First-principles data

With DFT (PBEsol), we obtain for Ge substituting for Ga (site 1 of 3) in La2Rh3PdGa4 (space group C222) (1 in 12) a density of states within about 0.4 eV of the Fermi level of 0.646 states/eV per atom.
Calculations on VB (space group Pnma) with r2SCAN-L yield a density of states within about 0.4 eV of the Fermi level of 0.304 states/eV per atom.